gaseous Nb(O)Et3⁺, doublet, rearranged, cation of: triethyloxoniobium
functional: ωB97X-D3(BJ)
distance between the niobium and oxygen atoms: 1.666 Å
shortest Nb–C distance: 2.134 Å